Calculated properties

A C atom (in C4H8O; bonded to 3 H and C) of reacted butanal (inserted into a surface Si-O bond) on dehydrated amorphous SiO2 with strained, exposed Si sites and 1.4 free OH/nm² (adsorbed at an areal density of 0.69/nm²) was studied in r2SCAN+rVV10 (remark: one small patch, and a learned potential made the glass; the surface is metastable, as it has a lower form; other products may be lower), where its r(C-H) equals 1.09 Å, its bond distance R(C–C) equals 1.52 Å and its height above the topmost non-hydrogen atom of the adsorbate-free surface equals 2.0 Å.

Within r2SCAN+rVV10, a C atom (bonded to 3 H and Si; C-Si 1.86 Å; one of 4 alike) of intact adsorbed SiMe3(NHSiMe3) on (0001) face of ruthenium with 25% of its hcp hollows filled by oxygen in a 2×2 superstructure (adsorbed at an areal density of 0.99/nm²) is found to have a r(C-H) of 1.09 Å and a height above the topmost non-hydrogen atom of the adsorbate-free surface of 3.2 Å.

Within r2SCAN+rVV10, a C atom (bonded to 2 H, C and Si) of intact adsorbed Si(nPr)Cl3 on bare Mo(110) (coverage 0.89 per nm²) (remark: at best metastable, as a reacted form is lower) is found to have a r(C-H) of 1.10 Å, a bond distance R(C–C) of 1.53 Å, a r(C-Si) of 1.84 Å and a height above the topmost non-hydrogen atom of the adsorbate-free surface of 3.6 Å.